* (11-20) Mg5SrP4 surface (P-3m1, no. 164), 8.4 Å thick film: r²SCAN CBM depth below vacuum 2.67 eV
* (010) Y4N2Te3 surface (C2/m, no. 12), 4.0 Å thick film: GGA-PBEsol CBM depth below vacuum 3.38 eV
* (10-10) 2H delafossite silver aluminium oxide surface, 12.5 Å thick film: SG4 CBM depth below vacuum 3.90 eV
* (100) cesium tetrabromogallate surface (Pnma, no. 62), 12.2 Å thick film: HSE CBM depth below vacuum 2.77 eV
* In2TeS (Pmn21), (110) surface, 12.5 Å film: HSE CBM depth below vacuum 3.77 eV
* (100) NaFrH2 surface (P4/nmm, no. 129), 13.5 Å thick film: HISS CBM depth below vacuum 0.81 eV
* (110) Al2SbBi surface (I-42d, no. 122), 8.8 Å thick film: HSE CBM depth below vacuum 3.84 eV
* (100) ZnLiKTe2 surface (C2/m, no. 12), 12.0 Å thick film: N12-SX CBM depth below vacuum 2.05 eV